According to RPBE, P at the Σ3 (111)[1-10] symmetric tilt grain boundary in bcc Mo (1.45 solute atoms per nm²) (remark: the same calculation in r2SCAN missed its lab check) has a segregation energy from its most stable site in bulk Mo (negative if bound) (most stable site) of -1.64 eV.